formula; symmetry; functional; volume [Å³ per atom]
KMnCl3; I4/mcm, #140; r2SCAN+U+rVV10; 24.5